Simulation summary

1. SrMnNiGe2 (space group F222), I-4m2 order: r2SCAN+rVV10 density of states within about 0.4 eV of the Fermi level 0.477 states/eV per atom, spin polarisation near the Fermi level 24.88 %, largest spin moment on one atom 3.611 μB
2. ordered In0.75Ga0.25P0.75Sb0.25 (space group Cm): r²SCAN energy of formation -0.29 eV per atom
3. Fe3Pt2Pd3 (space group P-4m2): GGA-PBEsol lattice constant a 3.792 Å, lattice constant c 7.633 Å, density 13.27 g/cm³, mean distance to the nearest neighbour 2.667 Å, shortest distance from Pd to its first shell of neighbours 2.652 Å, longest distance from Pd to its first shell of neighbours 2.728 Å
4. Co4NiPt4Cu (space group Cm), at 1.5 GPa: HSE12s net moment 1.09 μB per atom